Computed values

Compound, Symmetry, Functional, Result, measured
monoclinic thallium tin fluoride (TlSnF₇), P2₁, r2SCAN+rVV10, theoretical smallest valence-to-conduction band separation at the same k-point 2.86 eV, -
tetragonal thorium chloride (ThCl₄), I4₁/amd, HSE, theoretical smallest valence-to-conduction band separation at the same k-point 5.40 eV, -
2H-SnS2, P-3m1, HSE, theoretical smallest valence-to-conduction band separation at the same k-point 2.61 eV, "smallest direct gap = 2.88 eV (CdI2 type, single crystal, forbidden direct transitions, optical absorption)"
monoclinic InAlSb₂O₈, C2/c, PBE0, theoretical smallest valence-to-conduction band separation at the same k-point 4.40 eV; calculated density 6.52 g/cm3, -